Computed values

According to DFT (r2SCAN), a N_C^{0} center in rhombohedral TiTaCN in #160 (28 atoms per supercell) has a density of states within about 0.4 eV of the Fermi level of 0.331 states/eV per atom.
According to DFT (PBEsol), an Ag_Mg center in tetragonal MgCr2O4 (magnesium chromite) in #141 (sublattice concentration 1/4) (remark: doubtful) has a net spin moment of the cell of 0.000 μB and a largest spin moment on one atom of 2.640 μB.
At the HSE06@PBE level, monoclinic Cd2Bi2O4BrCl in #6 shows a computed band gap of 3.75 eV.
According to DFT (PBEsol), ReSi in P213 has a computed band gap of 0.00 eV. In the lab, ReSi (P213) shows a band gap of 0 eV (FeSi type, a metal, no gap).
According to DFT (PBEsol), Cd3Zn2Te5 in Imm2 (remark: doubtful: it includes the strain energy of another functional's geometry) has a formation energy of -0.37 eV/atom.
At the SevenNet-l3i5 (machine-learned potential) level, a neutral Se vacancy (site 1 of 4) in TaMoSe4 in Cm (36-atom cell, from the pure elements) (remark: doubtful: it includes the strain energy of another functional's geometry) shows a formation energy of 2.22 eV.
At the DFT (PBE) level, Sn substituting for Al in chalcopyrite AgAlSe2 in I-42d (1 in 8) (remark: doubtful) shows a net spin moment of the cell of 0.100 μB and a largest spin moment on one atom of 0.015 μB.
At the WC level, a (001) film of LiTiO2 (~8 Å thick) shows a work function of 2.50 eV.
According to DFT (PBEsol), monoclinic GaAl5Sb6 in #6 has a lattice constant a of 7.539 Å, a lattice constant b of 4.361 Å, a lattice constant c of 10.66 Å, a density of 4.429 g/cm³, a mean distance to the nearest neighbour of 2.663 Å and a β of the conventional cell of 90.06 °.
According to r²SCAN+rVV10, a S_Se^{0} center (site 2 of 2) in trigonal Zn2SSe in #156 (32-atom supercell, referenced to the pure elements) has a formation energy of -0.42 eV.
According to PBE+D3(BJ), a sheet of W3S4Se2 in Cm (1 layer) has a formation energy of -0.71 eV/atom.
At the DFT (PBE) level, Y2AlSc4N7 in C2/m (remark: doubtful: the gap is so narrow that the bands may be inverted) shows a hole mass (harmonic mean over directions) of 0.384 m_e.
According to DFT (PBEsol), a Sc_Lu center in cubic LuIn3 in #221 (sublattice concentration 1/8) (remark: doubtful) has a density of states within about 0.4 eV of the Fermi level of 0.371 states/eV per atom.
At the DFT (PBE) level, orthorhombic Nb2AsP(010) surface in #44 (film thickness 3.4 Å) (remark: doubtful: it includes the strain energy of another functional's geometry) shows a surface energy of 1.81 J/m2.
At the DFT (PBE) level, monoclinic InAlN2 in #8 shows a volume of 13.1 Å³/atom.
According to HSE06@PBE, a sheet of hexagonal MoSTe in #186 (1L) has a computed band gap of 1.69 eV.
According to DFT-LDA, the (001) facet of Si (silicon) (10.9-Å-thick slab passivated with hydrogen) has an electron affinity of 4.05 eV.
At the r²SCAN+D3(BJ) level, the (110) facet of tiemannite (mercuric selenide) (film thickness 13.1 Å) (remark: doubtful: it includes the strain energy of another functional's geometry) shows a surface energy of 0.29 J/m2.
At the HSEsol level, monoclinic Y6Sc6In3Si2N13 in #8 (pair in the close arrangement) (remark: doubtful) shows a computed widest gap near the Fermi level of 0.471 eV.
At the DFT (PBEsol) level, cubic ZrSi2N4 in #227 shows a density of 4.833 g/cm³, a mean distance to the nearest neighbour of 1.943 Å, a lattice constant a of 8.239 Å and a mean distance from Zr to its 4 nearest neighbours of 2.027 Å.
At the DFT (r2SCAN) level, the (001) surface of Sc2GaN3 in I4/mmm (6.6 Å film) (remark: doubtful: it includes the strain energy of another functional's geometry) shows a surface energy of 1.08 J/m2.
According to DFT (PBE), the (100) surface of NbGa3 in I4/mmm (3.8 Å film) has a mean distance to the nearest neighbour of 2.596 Å, a distance between the film's outermost nuclei of 2.758 Å and a shortest distance between two atoms of 2.578 Å.
According to rev-vdW-DF2, a Mn_Cr center in orthorhombic CrAlO2Cl2 in #25 (sublattice concentration 1/4) has a net spin moment of the cell of 13 μB and a largest spin moment on one atom of 3.748 μB.
At the PBE0@PBE level, a Vac_O^{0} center (site 4 of 5) in monoclinic CdZn4O5 in #8 (30 atoms per supercell) shows a computed widest gap near the Fermi level of 2.700 eV and a computed gap between filled and empty levels of 2.700 eV.
According to MACE-MPA-0 (machine-learned potential), a Nb_Ti center in tetragonal TiTaC2 in #123 (sublattice concentration 1/8) has a substitution energy of 0.77 eV.
At the DFT (PBEsol) level, trigonal Si3GeO8 in #156 shows a density of 2.149 g/cm³, a mean distance to the nearest neighbour of 1.626 Å, a lattice constant a of 5.373 Å, a lattice constant c of 8.802 Å, a mean distance from Si to its 4 nearest neighbours of 1.623 Å and a mean distance from Ge to its 4 nearest neighbours of 1.722 Å.
At the r²SCAN+rVV10 level, tetragonal YScN2(110) surface in #123 (film thickness 11.8 Å) shows an ionization energy of 3.42 eV.
At the PET-OMat-S (machine-learned potential) level, In2Ga2PAs3 in Pmm2 shows an elastic Debye temperature of 279.1 K.
At the DFT (r2SCAN) level, a Mg_Au center in cubic Au (gold) in #229 (sublattice concentration 1/32) shows a density of states within about 0.4 eV of the Fermi level of 0.266 states/eV per atom.
At the DFT (r2SCAN) level, triclinic YSc2GaN4 in #1 shows a volume of 11.9 Å³/atom.
At the DFT-LDA level, a (001) film of PbF2 (lead(II) fluoride) (about 8 Å thick, with tin in place of the outermost lead) shows an ionization energy of 6.63 eV.
According to DFT-LDA, a B_C center in tetragonal MgC2 (magnesium acetylide) in #139 (sublattice concentration 1/16) (remark: doubtful: it includes the strain energy of another functional's geometry) has a substitution energy of 1.23 eV.